{"compound": "Fe13Ge3", "space_group": "Pm-3m", "system": "gold-on-iron substitution (AuFe) (site 2 of 4), 1 out of 26", "method": "GGA-PBEsol", "remark": "doubtful", "total magnetic moment per cell [μB]": 46.99}
{"compound": "PbBi2S4", "space_group": "R-3m", "method": "rVV10", "heat of formation [eV atom⁻¹]": -0.55}
{"compound": "LiCaBi", "space_group": "Pnma", "system": "(100) slab, 11.5 Å thick", "method": "r²SCAN", "remark": "doubtful: the cell's symmetry or starting geometry may have kept it from a lower structure", "surface energy [J m-2]": 0.87}
{"compound": "La4Y2C3Se3", "space_group": "C2/m", "method": "r²SCAN", "B0 [GPa]": 87}
{"compound": "ZrSe2I2", "system": "phosphorus-on-selenium substitution (PSe) (site 1 of 2) in a sheet, 1 out of 12", "method": "GGA-PBEsol", "theoretical HOMO-LUMO gap [eV]": 0.257}
{"compound": "Ca6Si2O", "space_group": "P2_1/c", "system": "cadmium-on-calcium substitution (CdCa) (site 1 of 3), 1 out of 24", "method": "HSE", "theoretical largest eigenvalue gap in the neighborhood of the Fermi level [eV]": 0.420, "theoretical HOMO-LUMO gap [eV]": 0.420}
{"compound": "NbW3Mo8", "space_group": "Cmmm", "system": "(010) surface, 9.4 Å film", "method": "r²SCAN+SOC", "theoretical electronic band gap [eV]": 0.00}
{"compound": "aluminum monoxycarbide (Al2CO)", "space_group": "I-42d", "system": "(110) slab, 4.7 Å thick", "method": "LDA", "remark": "doubtful: it includes the strain energy of another functional's geometry", "surface energy [J m-2]": 2.33}
{"compound": "Rb2CoS2", "space_group": "Ibam", "system": "phosphorus-on-sulfur substitution (PS), dopant: P, 5%", "method": "r²SCAN", "remark": "not the ground state", "DOS near EF (about ±0.4 eV) [states/eV per atom]": 0.098, "near-EF spin polarization [%]": -61.41, "total magnetic moment per cell [μB]": 31, "maximum local spin moment [μB]": 2.497}
{"compound": "Zr2Mo3Si4", "space_group": "P21/c", "method": "r²SCAN", "min. internuclear distance [Å]": 2.464}
{"compound": "Ta5NbC3", "space_group": "P3m1", "method": "r²SCAN+SOC", "DOS near EF (about ±0.4 eV) [states/eV per atom]": 0.237}
{"compound": "A15 V3Pd", "space_group": "Pm-3n", "system": "W substituting for Pd, 1 in 8", "method": "r²SCAN+SOC", "substitution energy E_sub [eV]": 0.03}
{"compound": "RbTlO", "space_group": "C2/m", "system": "(010) slab, 11.0 Å thick", "method": "SevenNet-l3i5 (machine-learned potential)", "surface energy [J m-2]": 0.20}
{"compound": "Mg3Y4Ru2", "space_group": "P2/m", "system": "(110) slab, 13.6 Å thick", "method": "HSE", "theoretical electronic band gap [eV]": 0.00}
{"compound": "Sr2Ir4InGe3", "space_group": "P-4m2", "system": "neutral germanium-on-iridium antisite (GeIr) (site 1 of 3), vs. pure elements, 30 atoms/cell", "method": "BEEF-vdW", "remark": "doubtful: it includes the strain energy of another functional's geometry", "E_form [eV]": 1.80}
{"compound": "Ba2PtPd3Ga4", "space_group": "C222", "system": "cadmium-on-palladium substitution (CdPd) (5-fold site), 1 out of 9", "method": "HSE", "substitution energy E_sub [eV]": 1.24}